First-principles data

compound; case; theory; remark; result
reaction AlH3(N(CH3)3)* → AlH2(N(CH3)3)* + H* on Mo(110) precovered with 5.3 Br per nm²; 1.12 nm² of surface per periodic cell; r2SCAN+rVV10//rev-vdW-DF2; "the same calculation in rev-vdW-DF2 missed its lab check on clean surfaces' barriers; the layer rearranges into a higher form than its reference, and a lower one may exist; it may split as it lands"; activation barrier relative to the adsorbed reactant 0.20 eV
reaction Ru(cymene)(chd)* → Ru(chd)* + cymene* on Ru(10-15); chd: 1,3-cyclohexadiene, cymene: p-cymene; r2SCAN+rVV10//rev-vdW-DF2; "the same calculation in rev-vdW-DF2 missed its lab check; the barrier may be far too high, as the path may not begin at the reactant's lowest pose"; "activation barrier relative to the adsorbed reactant 1.04 eV; transition-state level on the energy profile, with the gas-phase reactant as zero -5.36 eV"
CH3C(O)CHCCHCH(a) → CH3C(O)CHCCHC(a) + H(a) on the Ir(111) facet; -; r2SCAN+rVV10//rev-vdW-DF2; the same calculation in rev-vdW-DF2 missed its lab check; activation barrier relative to the adsorbed reactant 0.50 eV
the reaction HF* → F* + H* on Rh(111); -; optB88-vdW//rev-vdW-DF2; the same calculation in rev-vdW-DF2 missed its lab check; "activation barrier relative to the adsorbed reactant 0.59 eV; transition-state level on the energy profile, with the gas-phase reactant as zero 0.38 eV"